According to HSE06 ΔSCF on r2SCAN+rVV10 geometries, an N atom (in C6H18N3Sn; bonded to 2 C and Sn, and to Ge of the surface; one of 2 alike) of the adsorbed product of the step Sn(NMe2)4 → Sn(NMe2)3* + NMe2* on clean Ge(100)-p(2×2) surface with asymmetric dimers (coverage 0.78 per nm²) (remark: not checked against measurements; the product may have lower forms) has a N 1s BE shift vs. N bonded to 2 C and Sn in Sn(NMe2)4(g) of 0.62 eV.

According to HSE06 ΔSCF on r2SCAN geometries, a Si–Si defect pair (Si$_{N}$–Si$_{N}$) in beta-Si$_3$N$_4$ (space group P6$_3$/m, #176) (charge -2, on the N site with 3 Si at 1.73 to 1.74 Å, atom: N with 3 Si at 1.71 to 1.77 Å, 2.9 Å from the defect) (remark: such values missed their lab check) has a N 1s core-level shift relative to the same site in the perfect crystal of -1.86 eV and a N 1s binding energy minus its site-averaged value in the defect-free lattice of -1.76 eV.

At the r2SCAN ΔSCF level, S on N's site next to Si on B's site in BN (space group F-43m) (charge 0, atom: N with 2 B at 1.42 Å and 1 Si at 1.64 Å, 1.6 Å from the defect) (remark: such values missed their lab check) shows a N 1s core-level shift relative to the perfect crystal of -2.79 eV, an initial-state term of ΔE$_B$(N 1s) (defective minus perfect crystal) of -2.46 eV and a ΔE$_B$(N 1s) due to final-state effects (vs. the pristine host) of -0.33 eV.

According to PBEsol ΔSCF on r2SCAN+rVV10 geometries, an N atom (in C9H17HfN2; bonded to 2 C and Hf) of the adsorbed product of the step HfCp(NMe2)3 → Hf(C5H5)(NMe2)2* + NMe2* on clean Si(100)-p(2×2) surface with asymmetric dimers (coverage 0.85 per nm²) (remark: not checked against measurements; the product may have lower forms) has a core-level shift of N 1s, referenced to N bonded to 2 C and Hf in isolated HfCp(NMe2)3, mean of 3 such atoms of 0.51 eV.